At the PET-OMat-S (machine-learned potential) level, BiGe₂SbSe₅ (P3m1, trigonal) (remark: doubtful: it includes the strain energy of another functional's geometry) shows an E_f of -0.26 eV/atom.
According to PBEsol, W₆LiSe₈ (R-3, rhombohedral) has an E_f of -0.42 eV/atom.
According to MACE-MPA-0 (machine-learned potential), PdS2 (Pbca) (remark: doubtful: it includes the strain energy of another functional's geometry) has an E_f of -0.23 eV/atom. Measurements on it find a formation enthalpy of -78.211 kJ/mol (298 K).
At the rev-vdW-DF2 level, Pt₂PAsSe₆ (Cm, monoclinic) shows an E_f of -0.12 eV/atom.
According to r2SCAN, Hg₃S₂Se (Cm, monoclinic) (remark: doubtful: it includes the strain energy of another functional's geometry) has an E_f of -0.23 eV/atom.
At the PBEsol level, SiSn (Pm-3m, cubic) shows an E_f of 0.38 eV/atom.
According to r2SCAN, Ga₃Al₄N₅As₂ (R3m, rhombohedral) (remark: doubtful: it includes the strain energy of another functional's geometry) has an E_f of -0.90 eV/atom.
According to rev-vdW-DF2, Mo₃WS₈ (Pm, monoclinic) has an E_f of -0.84 eV/atom.